| compound | space group | functional | average volume per atom [Å^3/atom] |
|---|---|---|---|
| rhodium aluminide | P3m1 | PET-OMat-S (machine-learned potential) | 15 |
| ZrPdSe<sub>4</sub> | P2/m | rev-vdW-DF2 | 23 |